Computed values

Task: estimate the DFT (PBEsol) result for CaNiGeH (space group No. 129) (under biaxial strain of -0.5% in the (100) plane).
Answer: DOS within ~0.2 eV of EF 0.356 states/eV per atom, E(ε) − E(0) 0.369 meV per atom and half-trace of the in-plane stress tensor (compression negative) -0.633 GPa